DFT results

Q³ α-cristobalite SiO₂(101) surface (4.9 SiOH nm⁻²), band of the Si-O stretch of OH bonded to Si (mixed with the motion of the slab's own bonds; the higher in wavenumber of 2 such; 2 modes per cell) at the reacting site after the step O-H* + SiMe3(NC4H8) → O-SiMe2(NC4H8)* + CH4, 1.6 nm² supercell | r2SCAN+rVV10 (remark: the product may have lower forms) | mean length of the bonds involved in the stretch 1.619 angstrom | longitudinal Cartesian force constant between the bonded atoms 27.0 eV/Å² | weight of the assigned motion in the band 59 %